Simulation summary

Formula; Symmetry; Functional; Remark; net magnetic moment μ [Bohr magnetons per atom]
AgAl5S8; P4332; HSE; -; 0.00
Al1 Ca1 Nd1 O4; Cmcm; r²SCAN; 4f moments left out; 0.00